First-principles data

crystal; space group; system; functional; remark; result
fluorinated (-111) facet of m-HfO2 (θ_F = 18.3 nm⁻²); -; "surface F atom (bonded to Hf, and to Hf of the adsorbate; 0.4 Å above the adsorbate-free surface's top heavy atom) beside intact adsorbed Hf(NEtMe)4, coverage 0.76 per nm²"; r²SCAN ΔSCF on r²SCAN+rVV10 geometries; "its lab check passed, but had no case like this; the surface is metastable, as it has a lower form; a bond of the surface opens"; F 1s core-level binding energy (CLBE, from the surface's pre-adsorption vacuum level, aligned to one measured peak) 692.01 eV
single Mn adatom on Rh(111) with both in-plane lattice constants reduced by 1.5%; -; -; DFT (PBEsol); not checked against measurements; adatom migration barrier for hopping in the most favorable direction 0.127 eV
alpha-cristobalite SiO2 (101) surface, single silanol coverage 4.9 /nm²; -; reaction O-H* + Mn(MeCp)(CO)3 → O-Mn(CO)3* + MeCpH (first ligand exchange), 1.63 nm² cell; transition-state theory on r²SCAN+rVV10; "this method missed its lab check on barriers; a higher saddle may lie on the way; the products lie above the transition state"; "log10(k/s⁻¹) from the adsorbed state at 100 °C -14.1; log10(k/s⁻¹) from the adsorbed state at 200 °C -8.3; log10(k/s⁻¹) from the adsorbed state at 300 °C -4.5; log10(k/s⁻¹) from the adsorbed state at 400 °C -1.8"
amorphous indium zinc oxide with an atomic In:Zn ratio of 1:5; -; "O atom (bonded to 1 In and 3 Zn; to 1 In and 4 Zn without the defect; 3.26 Å from the defect) at interstitial H (charge -1; as a hydroxyl; nearest metals Zn at 2.3 Å, Zn at 2.3 Å, Zn at 2.6 Å, In at 2.6 Å and In at 2.6 Å)"; LAK on r²SCAN geometries; "such values missed their lab check; a learned potential made the glass; metals trap two of the electrons, and in HSE06 such forms are almost never as stable as charge +1"; oxygen-17 quadrupolar coupling C_Q -2.58 MHz
wolfram (W); Pm-3n; bound vacancy–phosphorus pair, the lowest of the inequivalent W sites, P next to 10 W, including the vacancy's formation, P taken from P2 gas; r²SCAN+rVV10 on rescaled r²SCAN geometries; not checked against measurements; "energy of solution ΔE_sol (ZPE not included) -0.10 eV; energy of dissolution (r2SCAN ZPVE included) -0.08 eV"
monoclinic P21/c HfO2 co-doped with Ba (6.25%) and W (6.25%) on the cation sublattice; -; stress-free, one quasi-random Hf28Ba2W2O64 cell; DFT (r2SCAN); -; "mean static k value at fixed strain 22.8; minimum principal static dielectric constant (clamped, constant strain) 18.0; second-largest principal static permittivity at constant strain 22.6; largest principal static dielectric constant at fixed strain 27.8"
rutile GeO2; P42/mnm; As on Ge's site next to As on Ge's site, charge +1, spin 1/2, about C2v symmetry, nucleus: Ge with 6 O at 1.85 to 1.92 Å, 2.87 Å from the atom with the most spin; DD-PBE0 on HSE06 geometries; this charge is never the stable one; "germanium-73 quadrupole coupling constant (QCC) 18.0 MHz; atomic spin population (Voronoi partitioning) 0.007 electrons"
monoclinic zirconium(IV) oxide; -; O-site vacancy next to Sr replacing Zr (VO–SrZr), in its lowest form at each charge; hybrid DFT (HSE06); "the supercell may bias an open shell's anisotropy; not checked against measurements"; "formation enthalpy change ΔHf of the defect (q = -1, EF = E_VBM) at -1.5% hydrostatic volumetric strain 149 meV; formation enthalpy change ΔHf of the defect (q = -1, EF = E_VBM) at +1.5% hydrostatic volumetric strain -149 meV; ΔE_form (-2% biaxial strain, (001) plane, q = -1, EF at VBM) 395 meV; ΔE_form (+2% biaxial strain, (001) plane, q = -1, EF at VBM) -367 meV; ΔEf (q = -1, EF = E_VBM) at -1% strain under uniaxial stress along [100] 63 meV; ΔEf (q = -1, EF = E_VBM) at +1% strain under uniaxial stress along [100] -74 meV"
adsorbed Al(C2H5)2Cl → adsorbed Al(C2H5)2 + adsorbed Cl on θ-CuAl2(101) with Al/Cu termination; -; -; rev-vdW-DF2; "this method missed its lab check; the top lies below the separated reactants or products"; "forward barrier Ea,fwd, referenced to the adsorbed reactant 0.12 eV; ETS − E(gas-phase reactant) -1.33 eV"
amorphous phase of In-Ga-Zn-O with 4:1:1 cation stoichiometry; -; "In atom (neighbours O at 2.08, 2.11, 2.11 and 2.24 Å; nearest metal Ga at 2.66 Å; 3.11 Å from the defect) at an O vacancy holding one H (charge 0; as H on metal; the missing O was bonded to 3 In; nearest metals In at 1.9 Å, In at 2.3 Å, In at 2.8 Å, In at 3.1 Å and Ga at 3.1 Å)"; HSE06 on r²SCAN geometries; "a learned potential made the glass; the structure isn't a minimum in HSE06; this form is never the stable one in HSE06"; "l = 0 component of the spin population in the atom's PAW augmentation sphere 0.080 electrons; spin-up minus spin-down p occupancy of the atom's PAW sphere 0.053 electrons; d-orbital spin population in the atom's PAW sphere 0.015 electrons"
Ru(CO)5 adsorbed on Ru(0001) already carrying 7.5 H adatoms per square nanometre; -; 1.59 nm² cell; rev-vdW-DF2; "a ligand is bound by another atom than usual; it may split as it lands"; "q_Bader(ads) -1.33 e; Δφ on adsorption 0.24 eV"
nickel monoaluminide (NiAl); Pm-3m; reconfigured defect derived from C substituting for Al; r²SCAN + defect scattering theory; "not checked against measurements; a host atom left its site as it relaxed"; residual resistivity per atomic percent in the dilute limit 11.4 μΩ cm per at.%
polar orthorhombic (Pca21) HfO2 with Gd on 6.25% of the cation sites and compensating vacancies on 1.56% of the O sites; -; (111) film at +3% biaxial strain, one quasi-random Hf30Gd2O63 cell, uniform polarization reversal through the tetragonal structure; r²SCAN+rVV10; the tetragonal structure is no minimum here, so the path may pass by others; "mean anion displacement between the two polarization states, relative to the cations 0.447 Å; path-averaged effective charge of an anion -1.92 e"
amorphous Ga-Zn oxide (Ga:Zn = 1:1); -; "Zn atom (bonded to 4 O; 2.51 Å from the defect) at an O vacancy (charge +2; the missing O was bonded to 2 Ga and 1 Zn; nearest metals Ga at 1.8 Å, Zn at 2.5 Å, Ga at 2.6 Å, Ga at 2.7 Å and Ga at 3.4 Å)"; LAK on r²SCAN geometries; "such values missed their lab check; a learned potential made the glass; includes a lasting rearrangement of the glass"; C_Q (e²qQ/h) of ⁶⁷Zn -23.4 MHz
Mo5Si3; I4/mcm; W5Si3-type structure, in tension along [100], other stresses relaxed; RPBE; -; "σ_true (tension, ε = 1%) 3.17 GPa; σ_true (tension, ε = 2.5%) 7.37 GPa; σ_true (tension, ε = 5%) 13.0 GPa; σ_true (tension, ε = 7.5%) 17.0 GPa; σ_true (tension, ε = 10%) 19.8 GPa; σ_true (tension, ε = 12.5%) 21.4 GPa"
amorphous In-Ga oxide (In:Ga = 1:2); -; "O atom (bonded to 3 Ga; 3.18 Å from the defect) at an O vacancy (charge 0; the missing O was bonded to 2 In and 1 Ga; nearest metals Ga at 1.4 Å, In at 2.1 Å, In at 2.5 Å, Ga at 2.9 Å and Ga at 3.3 Å)"; HSE06 on r²SCAN geometries; "such values missed their lab check; a learned potential made the glass"; oxygen-17 quadrupolar coupling C_Q 6.01 MHz
gas-phase Cu(dmap)2 + CH3 ⟶ Cu(CH3N(CH3)CH2C(CH3)O)(dmap) + CH4; -; dmap: 1-dimethylamino-2-propoxide; r²SCAN-D4//ωB97X-D3(BJ); the same calculation in ωB97M-V missed its lab check on transition metals' reaction enthalpies; ΔHr(T = 298 K) -120.9 kJ/mol
diamond-cubic Ge; Fd-3m; Si on Ge's site next to interstitial F, at the measured lattice, charge -1, C3v symmetry; DFT (PBEsol); "the cell may be too small; may depend on the cell's size and k-points"; bond length r(Si–F) in the defect centre 1.808 Å
decomposition of MoF6* to MoF5* + F* over silicon-terminated tetragonal MoSi2(112) with preadsorbed iodine (4.8 atoms/nm²); -; 1.24 nm² cell; RPBE//rev-vdW-DF2; "the surface itself rearranges; the layer rearranges into a higher form than its reference, and a lower one may exist; the clean surface's value is doubtful"; change in transition-state energy from the clean surface, with both energies relative to the gas 2.17 eV
cassiterite (tin(IV) oxide); -; Zn replacing Sn (ZnSn), charge +1, spin 3/2, about Cs symmetry, nucleus: Sn with 6 O at 2.02 to 2.18 Å, 3.7 Å from the atom with the most spin, mean of 2 alike; PBEsol on HSE06 geometries; "a lower, rearranged state exists; not a gapped ground state in this method"; atomic spin population (Voronoi partitioning) -0.005 electrons
Al1 Zr3; Pm-3m; anti-site disordering, long-range order parameter 0.74, where 1 is ordered and 0 random; DFT (PBEsol); -; "g(EF), electronic density of states per atom at the Fermi level 0.94 states/(eV atom); energy per atom relative to the perfect crystal 0.071 eV/atom"
H-passivated Si(001)-2×1; -; "reaction Ga(CH3)3(g) + H* → Ga(CH3)2* + CH4(g) (exchange with a surface group; the two bonds swap partners) at a surface Ge atom next to Ge, 2.36 nm² cell"; transition-state theory on r²SCAN+rVV10; not checked against measurements; "log10 of the reaction rate per free site (s⁻¹) from the gas phase at 1 Torr and 400 °C -2.2; log10 of the reaction rate per free site (s⁻¹) from the gas phase at 1 Torr and 600 °C -1.3; log10 of the reaction rate per free site (s⁻¹) from the gas phase at 1 Torr and 800 °C -0.8; log10 of the reaction rate per free site (s⁻¹) from the gas phase at 1 Torr and 1000 °C -0.3; log10(k/s⁻¹) from the adsorbed state at 400 °C 5.6; log10(k/s⁻¹) from the adsorbed state at 600 °C 7.0"
Si(001)-2×1 surface without adsorbates; -; "band of the Si-As stretch of AsH2 bonded to Si (mixed with the motion of the slab's own bonds; one mode per cell) at the reacting site after the step AsH3(g) → AsH2* + H* (at the two atoms of one dimer (bare Si and bare Sn)), 2.4 nm² cell"; DFT (PBEsol); "not checked against measurements; the product may have lower forms; less sure, as it couples to atoms that were held; rough, from few k-points"; sum of the two in-plane components of the infrared intensity per cell 49 km/mol
a single P adatom on Pd(100); -; -; r²SCAN+rVV10; "not checked against measurements; the slab's magnetism may be an artefact"; energy change on adsorbing an isolated atom on the surface (negative if bound) -6.451 eV
ZrAl; Cmcm; interstitial C next to a vacancy of Al, in a hole beside the vacant site; DFT (PBEsol); not checked against measurements; "formation energy relative to that of off-center C on Al's site 0.01 eV; formation energy relative to the most stable C site in the extreme Zr-rich limit, where a native defect has zero formation energy 1.59 eV; formation energy relative to the most stable C site in the extreme Al-rich limit, where a native defect has zero formation energy 2.73 eV; formation energy relative to the most stable C site, at the midpoint of the chemical potential range 2.16 eV"
reaction HfHCpCl* → HfCpCl* + H* on Hf/N-terminated HfN(100); -; -; optB88-vdW//rev-vdW-DF2; this method puts whole depositions too far uphill; energy change of the surface reaction, each species adsorbed on its own 0.56 eV
4H-SiC; P63mc; interstitial Co, 4H polytype, charge +1, 2 unpaired electrons; PBEsol (partly with r²SCAN force constants) + T-matrix; "not checked against measurements; the defect's scattering is probably a little low; a charged defect's resonance can depend on the cell's size; leaves out scattering by the defect's spin or reorientation"; lowest phonon scattering resonance frequency (sharp or broad) from phase-shift analysis 4.3 THz
amorphous indium gallium oxide with an atomic In:Ga ratio of 2:1; -; "O atom (neighbours Ga at 1.84 Å (which has 4 O), Ga at 2.05 Å (5 O), In at 2.21 Å (6 O), In at 2.43 Å (6 O); 2.68 Å from the defect) at an O vacancy (charge 0; the missing O was bonded to 1 In and 2 Ga; nearest metals Ga at 1.5 Å, In at 2.1 Å, Ga at 2.1 Å, In at 3.0 Å and In at 3.5 Å)"; LAK on r²SCAN geometries; "such values missed their lab check; a learned potential made the glass; the sign means little, as η is near 1"; "oxygen-17 quadrupolar coupling C_Q 3.50 MHz; quadrupole asymmetry parameter η 0.94"
amorphous gallium zinc oxide with an atomic Ga:Zn ratio of 2:1; -; "Ga atom (bonded to 5 O; 2.52 Å from the defect) at an O vacancy (charge +2; the missing O was bonded to 2 Ga and 1 Zn; nearest metals Zn at 2.4 Å, Ga at 2.5 Å, Ga at 2.8 Å, Ga at 2.9 Å and Zn at 3.3 Å)"; LAK on r²SCAN geometries; "such values missed their lab check; a learned potential made the glass"; C_Q(⁷¹Ga) 24.5 MHz
ordered AlSb0.125As0.875; F-43m; Mo replacing Al (MoAl), an ordered alloy, on the 16e site with 3 As + 1 Sb neighbours at a mean 2.49 Å; hybrid DFT (HSE06); -; most positive thermodynamically stable charge state 1 e
InGaZnO4 (R3m) with Mn on 11.1% of the In sites (1.4×10²¹ cm⁻³); -; crystal with Ga and Zn in separate layers, periodic array of neutral dopants, at the undoped r2SCAN lattice, no spin-orbit coupling; DFT (r2SCAN); not checked against measurements; "valence-band shift ΔEv relative to the undoped crystal, aligned at the host cores -0.001 eV; unfolded weight at the valence band edge Ev 97 %; manganese character of the valence band edge 0.3 %; minority-spin VBM minus majority-spin VBM -0.002 eV; energy shift of the bottom of the conduction band on doping, with the cores of the host atoms lined up 0.088 eV; band-unfolding weight of the CBM state 98 %"
bare TiN(100) surface; -; one impact of a neutral 35 eV Ar atom, incident along the normal, aimed at a point 0.1 Å from the highest atom, which is N, on a line that passes 0.10 Å from N at the top and 0.10 Å from Ti 2.2 Å below the top, slab at 0 K; r²SCAN molecular dynamics; "not checked against measurements; one trajectory, not a mean"; number of substrate bonds left broken 0.00